Simulation summary

r2SCAN+D4 run on TaSeS in P3m1 finished: sliding energy barrier = 1.08 meV/Å², energy barrier for interlayer sliding at the more resistant gap if two exist = 1.19 meV/Å²
r2SCAN+rVV10 run on hafnium(IV) telluride in P6_3mc, No. 186 finished: sliding energy barrier = 1.40 meV/Å², energy barrier for interlayer sliding at the more resistant gap if two exist = 1.40 meV/Å²
r2SCAN+D4 run on germanium disulphide in P4_2/nmc, No. 137 finished: sliding energy barrier = 3.83 meV/Å², energy barrier for interlayer sliding at the more resistant gap if two exist = 3.83 meV/Å²
rev-vdW-DF2 run on Zr2BCl2 in R-3m, No. 166 finished: sliding energy barrier = 1.07 meV/Å², energy barrier for interlayer sliding at the more resistant gap if two exist = 1.07 meV/Å²
r2SCAN+rVV10 run on Cu2As4S3Cl2 in P2_1/m, No. 11 finished: sliding energy barrier = 14.08 meV/Å², energy barrier for interlayer sliding at the more resistant gap if two exist = 14.98 meV/Å²
r2SCAN+D4 run on 1T-Nb2CS2 finished: sliding energy barrier = 1.28 meV/Å²
r2SCAN+rVV10 run on Nb2SiTe2 in R3m, No. 160 finished: sliding energy barrier = 1.41 meV/Å²
optB86b-vdW run on 1T-platinum ditelluride finished: sliding energy barrier = 11.25 meV/Å², energy barrier for interlayer sliding at the more resistant gap if two exist = 11.25 meV/Å²